Simulation summary

DFT (r2SCAN) run on YAu2Sn (Fm-3m) finished: N(E_F) = 0.31 per eV per atom
DFT (r2SCAN) run on Mg2Pd8Bi (Immm) finished: N(E_F) = 0.33 per eV per atom
DFT (r2SCAN) run on Mg2Si (Pnma) finished: N(E_F) = 0.12 per eV per atom
DFT (r2SCAN) run on Au7InAl2 (I4/mmm) finished: N(E_F) = 0.25 per eV per atom
DFT (r2SCAN) run on Sc3N2S (P-3m1) finished: N(E_F) = 0.20 per eV per atom
DFT (r2SCAN) run on Sc4FeCu (P4/mmm) finished: N(E_F) = 0.92 per eV per atom
DFT (r2SCAN) run on SrCaGa2Si2 (P63/mmc) finished: N(E_F) = 0.41 per eV per atom
DFT (r2SCAN) run on Ba3MgIn (Cmcm) finished: N(E_F) = 0.63 per eV per atom
DFT (r2SCAN) run on Sr2Pt4AuSb3 (P-4m2) finished: N(E_F) = 0.38 per eV per atom
DFT (r2SCAN) run on TaNi14Cu (P4/mmm) finished: N(E_F) = 1.12 per eV per atom
DFT (r2SCAN) run on ScZr5Zn4 (P4/mmm) finished: N(E_F) = 0.45 per eV per atom
DFT (r2SCAN) run on Y6CoCu5 (Immm) finished: N(E_F) = 0.58 per eV per atom
DFT (r2SCAN) run on Pd2AgB (R3m) finished: N(E_F) = 0.22 per eV per atom
r2SCAN+U run on LaW9O28 (P6mm) finished: N(E_F) = 0.13 per eV per atom
DFT (r2SCAN) run on Sc3Mg12Zr (P4/mmm) finished: N(E_F) = 0.63 per eV per atom
DFT (r2SCAN) run on LiPt3B (P-62m) finished: N(E_F) = 0.32 per eV per atom
DFT (r2SCAN) run on La8Mg2Zn (C2/m) finished: N(E_F) = 1.02 per eV per atom
DFT (r2SCAN) run on LiLaTl2 (Fm-3m) finished: N(E_F) = 0.38 per eV per atom
DFT (r2SCAN) run on HfCr6Ge6 (Amm2) finished: N(E_F) = 0.49 per eV per atom
DFT (r2SCAN) run on MgFe3P2 (C2/m) finished: N(E_F) = 0.35 per eV per atom
DFT (r2SCAN) run on Ag5ZnGa2 (Pbam) finished: N(E_F) = 0.28 per eV per atom
DFT (r2SCAN) run on Pd3In2As (Cmcm) finished: N(E_F) = 0.48 per eV per atom
DFT (r2SCAN) run on Mg6RhIn2 (P-62m) finished: N(E_F) = 0.29 per eV per atom
DFT (r2SCAN) run on Mg5Rh2AgBi2 (P4/mbm) finished: N(E_F) = 0.36 per eV per atom
DFT (r2SCAN) run on ZrRh (Pnma) finished: N(E_F) = 0.41 per eV per atom
DFT (r2SCAN) run on ThCuSi (P-6m2) finished: N(E_F) = 0.60 per eV per atom
DFT (r2SCAN) run on LaCoAl5 (P4/mmm) finished: N(E_F) = 0.26 per eV per atom
DFT (r2SCAN) run on YScInGa (F-43m) finished: N(E_F) = 0.48 per eV per atom
DFT (r2SCAN) run on Y2RuIn3 (P63/mmc) finished: N(E_F) = 0.51 per eV per atom
r2SCAN+rVV10 run on LaSnTe (I4/mmm) finished: N(E_F) = 0.60 per eV per atom
DFT (r2SCAN) run on La6In2O (Fm-3m) finished: N(E_F) = 0.77 per eV per atom
DFT (r2SCAN) run on SrPdPtGa2 (P4/nmm) finished: N(E_F) = 0.46 per eV per atom